Simulation summary

| compound | theory | result |
|---|---|---|
| BAs, doped with 10^18.73 cm⁻³ Be, grown at 900 °C with anion share 0.5 | Our DFT code (r²SCAN) | log₁₀(p/cm⁻³) 18.73; acceptor binding energy 0.0464 eV; log₁₀(solubility/cm⁻³) 19.52; supersaturation Δμ -0.366 eV |
| SnO with 10^17 sodium dopant atoms per cubic centimetre, synthesized at 400 °C with the anion share set to 1 | Our DFT code (r²SCAN) | log₁₀(p/cm⁻³) 19.35; supersaturation Δμ -0.387 eV |
| 10^20.42 cm⁻³ Al-doped germanium grown at a temperature of 700 °C | VASP (PBEsol with hybrid band edges) | log₁₀(p/cm⁻³) 20.42; log₁₀(solubility/cm⁻³) 20.23 |
| 10^20.02 cm⁻³ Ga-doped germanium grown at a temperature of 650 °C | HSE (25% exact exchange in Si, 33% in Ge) defect energies with mass action | log₁₀(p/cm⁻³) 20.02 |